First-principles data

Q: What does r2SCAN give for a (010) slab of VMoAs4 in Cm (film thickness 4.9 Å)?
A: The work function is 4.6 eV.

Task: estimate the N12 result for a (100) slab of Y2Pt2Sn in P4/mbm (film thickness 3.8 Å).
Answer: work function 3.1 eV

Task: estimate the HISS result for a (101) slab of Sc3Pt2In in P4/mmm (film thickness 12.6 Å).
Answer: work function 3.8 eV

Q: What does r²SCAN+D3(BJ) give for a (001) slab of Hf5Bi4 in I4/m (film thickness 3.8 Å)?
A: The work function is 4.2 eV.

Q: What does rMS-RPBEl give for a thin film exposing the (110) face of In2Te (ca. 12 Å thick, outermost indium exchanged for gold)?
A: The work function is 4.1 eV.

Task: estimate the PBEsol result for the (10-10) surface of Hf3Ir2CuAl3 in P-62m (18.6 Å film).
Answer: work function 4.2 eV

Task: estimate the HSE06 result for a (11-20) slab of LiNbO3-type LiReO3 (film thickness 5.1 Å).
Answer: work function 4.2 eV

Q: What does PBEsol give for a (10-10) slab of Mg5Zn in R32 (film thickness 4.6 Å)?
A: The work function is 3.6 eV.

Task: estimate the BEEF-vdW result for a thin film exposing the (0001) face of TiCo3 (roughly 8 angstroms thick) (remark: doubtful).
Answer: work function 5.0 eV

Task: estimate the MS-B86bl result for the (101) surface of TiNb2Mo3 in P4/mmm (12.0 Å film).
Answer: work function 3.5 eV

Q: What does LDA give for a (100) slab of Pd3Au in I4/mmm (film thickness 7.9 Å)?
A: The work function is 5.7 eV.

Q: What does r2SCAN give for a thin film exposing the (110) face of Sc4RhGa3 (ca. 9 Å thick, outermost gallium exchanged for tin)?
A: The work function is 4.2 eV.

Q: What does r2SCAN give for a (0001) slab of RhCu2 in P-3m1 (film thickness 18.8 Å)?
A: The work function is 5.0 eV.

Q: What does PBEsol give for a (110) slab of ZrPdAg in I4mm (film thickness 9.8 Å)?
A: The work function is 4.3 eV.

Q: What does r2SCAN give for a (110) slab of NbV5W4 in P4/mmm (film thickness 8.6 Å)?
A: The work function is 4.8 eV.

Q: What does HSE06 give for a (010) slab of TaMoSi in Ima2 (film thickness 6.0 Å)?
A: The work function is 4.0 eV.

Q: What does HSE06 give for a (110) slab of SrCa2Au in P4mm (film thickness 8.0 Å)?
A: The work function is 2.7 eV.

Q: What does vdW-DF-C09 give for a (11-20) slab of In2CoNiSb2 in R3m (film thickness 4.3 Å)?
A: The work function is 4.2 eV.

Task: estimate the r2SCAN result for a (110) slab of Ba2PoMnO6 in Fm-3m (film thickness 8.7 Å) (remark: not the ground state).
Answer: work function 4.3 eV

Task: estimate the r2SCAN result for a (0001) film of V (about 11 Å thick, with Ti for the outermost V).
Answer: work function 3.1 eV

Q: What does HSEsol give for the (101) surface of Hf5TiRh4 in P4/mmm (9.6 Å film)?
A: The work function is 4.1 eV.

Q: What does r2SCAN give for the (101) surface of Fe2Ni3Cu in P4/mmm (12.1 Å film)?
A: The work function is 4.3 eV.

Task: estimate the r2SCAN result for a (100) slab of TiCoGe in Pnma (film thickness 9.2 Å).
Answer: work function 2.9 eV

Task: estimate the LDA result for a (001) slab of Ti3ZnAl in Cmcm (film thickness 7.8 Å).
Answer: work function 3.9 eV